Within PBEsol, tetragonal Fe2SrAs2(101) surface (space group #139) (7.4 Å film) (remark: doubtful) is found to have a surface energy of 1.37 J/m². Within PBEsol, hexagonal LiC6(10-10) surface (space group #191) (11.2 Å film) is found to have a surface energy of 4.09 J/m². Measurements on ZnS (P63mc) find a = 3.82, c = 12.48 Å (4H). Measurements on ZnS (wurtzite, P63mc) find a density of 4.09 g/cm³ (natural mineral). 4H-ZnS (space group P63mc) was studied in PBE, where its lattice constant a equals 3.845 Å, its lattice constant c equals 12.58 Å, its density equals 4.018 g/cm³, its mean distance to the nearest neighbour equals 2.355 Å and its shortest distance between two atoms equals 2.355 Å. Within PBE, face-centered cubic Rh(001) surface (11.5 Å film) is found to have a surface energy of 2.36 J/m². Within LDA, cubic NiSi2 (space group #225) is found to have a density of states within about 0.4 eV of the Fermi level of 0.283 states/eV per atom. Within LDA, trigonal Ge2Si (space group #156) (remark: doubtful: it includes the strain energy of another functional's geometry) is found to have an energy of formation of 0.02 eV per atom. monoclinic Nb3Ta3S4O4 (space group #6) was studied in PBEsol (remark: doubtful: the cell and its end members may not have kept one structure), where its energy of mixing from Nb3S2O2 and Ta3S2O2 in the Pm structure equals 3.272 meV/atom. Measurements on bulk SiC (3C, F-43m) find a smallest direct gap of 5.8 eV (X5v-X1c critical point transition, assigned with band calculation, reflectivity). Within PBEsol, 4H-SiC(10-10) surface (5.3 Å film, hydrogen-capped) is found to have a calculated smallest direct gap of 3.034 eV.